Q: What does HSE06 ΔSCF give for a P atom (bonded to 4 In at 2.55 to 2.56 Å; 8.2 Å into the InP from the interface) in a stack of pseudomorphic In0.5Ga0.5As on InP(001) (remark: atoms' shifts narrowly missed their lab check; one small model of the interface; the alloy is an ordered stand-in)?
A: The ΔBE(P 2p) vs. the InP interior mean is 0.00 eV.

Q: What does RPBE give for the CsCl-type NiAl Σ3 (111)[1-10] symmetric tilt boundary with Cl replacing Ni (1.76 at/nm² of solute) (remark: not checked against measurements)?
A: The E_seg (best site, relative to the matching site in bulk NiAl, negative if bound) is -1.40 eV.

Q: What does transition-state theory on optB88-vdW//r2SCAN+rVV10 give for the reaction Ru(EtCp)* + H2 → RuH(EtCp)* + H* (with that H on an atom that held the fragment) on amorphous SiO2 with 4.1 OH per nm², carrying the product of O-H* + Ru(EtCp)(dmpd) → O-Ru(EtCp)* + Hdmpd (1.45 nm² cell, gas at 10 Pa) (remark: not checked against measurements; one patch of a glass that a learned potential made; the precursor's own reaction is doubtful; the product can fall back, so it assumes a further step that takes 1 s; the product is barely a minimum; the reference surface isn't in its lowest form; the reference surface relaxed to a lower form; the slab has a lower form)?
A: The log10(net TOF / s⁻¹) at 150 °C, without competing reactions is -18.2, the log10(net TOF / s⁻¹) at 250 °C, without competing reactions is -16.8, the log10(net TOF / s⁻¹) at 350 °C, without competing reactions is -15.8 and the log10(net TOF / s⁻¹) at 450 °C, without competing reactions is -15.1.

Q: What does transition-state theory on r2SCAN+rVV10 give for the reaction F* + MoOCl4 → Cl* + MoOFCl3 on amorphous Al2O3 with 7.2 × 10¹⁴ F atoms/cm² (1.11 nm² slab cell, gas phase at 10 Pa) (remark: this method missed its lab check on sticking probabilities; a lower path may exist; includes a rearrangement of the surface; one patch of a glass that a learned potential made; the slab has a lower form)?
A: The log10(net TOF / s⁻¹) at 150 °C, without competing reactions is 0.2, the log10(net TOF / s⁻¹) at 250 °C, without competing reactions is 0.5, the log10(net TOF / s⁻¹) at 350 °C, without competing reactions is 0.2 and the log10(net TOF / s⁻¹) at 450 °C, without competing reactions is 0.0.

Task: estimate the r2SCAN result for the fcc rhodium (111) junction with a 4-atomic-plane rock-salt TaC(001) liner (layers named in order from the bottom, domain matching 5:3:5 in surface cells, strain within 2.9%, close-packed rows offset in azimuth by 14° then 14° relative to the preceding layer, two leads crystallographically aligned) (remark: an idealized interface).
Answer: Bader charge per area on the lower Rh (positive = electron loss) -2.1 e/nm², areal Bader charge density of the TaC 4.3 e/nm² and upper rhodium net Bader charge per unit area -2.2 e/nm²

Q: What does rev-vdW-DF2//r2SCAN+rVV10 give for F-bearing a-HfO2 + 3.3 HF(ads)/nm² in a rearranged geometry (1.20 nm² surface cell) (remark: a rebuilt layer, which a real surface needn't reach; one patch of a glass that a learned potential made)?
A: The change in the vacuum level from the unmodified surface, with potentials aligned deep in the slab is -0.44 eV.

Q: What does r2SCAN with semicore states give for an O atom (bonded to 1 In and 3 Zn at 1.99 to 2.20 Å) in amorphous In-Zn-O with In:Zn = 1:2 (quenched, defect-free, sample ID 2) (remark: such values missed their lab check; a learned potential made the glass)?
A: The nuclear quadrupole coupling constant C_Q of ¹⁷O is -3.31 MHz.

Q: What does r2SCAN+rVV10 give for an unsupported 2-cation-layer (111) slab cleaved from ferroelectric o-ZrO2 (Pca21) (polar c axis, OH⁻ groups added to the positive face and H⁺ ions to the negative face, 1 of each per 46 Å² surface cell) (remark: not checked against measurements)?
A: The surface energy (mean of both faces, relative to the crystal and free H2O at 0 K) is 1.16 J/m², the energy measured from the monoclinic (P21/c) bulk and a reservoir of free H2O at 0 K is 860.9 meV per cation, the total energy of the corresponding bulk phase relative to the bulk m-phase (P21/c) is 34.8 meV per cation and the ΔE per surface charge pair added by H2O uptake, vs. the bare slab (negative if favorable) is -1.687 eV.

Task: estimate the PBEsol ΔSCF on r2SCAN+rVV10 geometries result for a C atom (bonded to 3 H and O) of intact adsorbed SiMe3(OMe) on (2×2) phase of fcc-site O on Ir(111) at 1/4 ML coverage (adsorption density 0.98 nm⁻²) (remark: not checked against measurements; a bond of the surface opens).
Answer: core-level C 1s binding-energy shift (relative to C bonded to 3 H and O in gaseous SiMe3(OMe), after adding the adsorbate-free surface's work function) -0.87 eV

Q: What does transition-state theory on r2SCAN+rVV10 (no better than guessing on published processes) give for the initial uptake of Mo(CO)6 after the inhibitor benzaldehyde (100 Pa; a full layer wherever it stays) on bare W(110) versus amorphous Si3N4 with 4.3 NH2 and 4.3 NH per nm² (precursor at 10 Pa) (remark: this method missed its lab check on sticking probabilities; first steps on ideal surfaces, not a film's selectivity; one patch of a glass that a learned potential made; the slab has a lower form; this approach missed its lab check on selectivity; uptake on W(110) is rough)?
A: The log10 of the W(110)/Si3N4 uptake rate ratio at 150 °C is 3.7, the log10 of the W(110)/Si3N4 uptake rate ratio at 250 °C is 2.6 and the log10 of the W(110)/Si3N4 uptake rate ratio at 350 °C is 1.8.

Task: estimate the LAK on r2SCAN geometries result for a Zn atom (neighbours O at 1.89, 1.93, 2.01 and 2.05 Å; nearest metal In at 3.08 Å; 4.38 Å from the defect) at an O vacancy (charge +1; the missing O was bonded to 1 Ga and 3 Zn; nearest metals Ga at 1.7 Å, Zn at 2.1 Å, Zn at 2.4 Å, Zn at 2.7 Å and Zn at 3.3 Å) in amorphous phase of In-Ga-Zn-O with 1:3:6 cation stoichiometry (remark: not checked against measurements; a learned potential made the glass; the isotropic part lacks core polarization; this form is never the stable one in HSE06).
Answer: isotropic HFCC of ⁶⁷Zn 22.1 MHz, smallest-magnitude principal value of the ⁶⁷Zn hyperfine tensor 21.0 MHz, ⁶⁷Zn HFC tensor principal value of intermediate magnitude 21.4 MHz and ⁶⁷Zn hyperfine principal value (largest in magnitude) 23.9 MHz

Task: estimate the harmonic transition-state theory on RPBE//rev-vdW-DF2 result for the reaction SiHI3* → SiHI2* + I* on Ni/Si-terminated NiSi(111) (remark: the saddle is mainly another motion than the bond's breaking; further bonds break past the saddle).
Answer: log10 of the backward rate constant in site⁻¹ s⁻¹ at 300 °C and unit coverages -1.2 and log10 of the fraction of gas-phase collisions with the surface that lead to reaction at 300 °C -8.6